DFT results

DD-PBE0 on HSE06 geometries run on hafnium oxide (Pca21, #29), Ta_Hf–Zr_Hf complex, charge 0, spin 1/2, about C1 symmetry, nucleus: Hf with 7 O at 2.04 to 2.26 Å, 3.38 Å from the atom with the most spin (remark: the electron may be partly the host's own) finished: Voronoi atomic spin population ρ = 0.007 electrons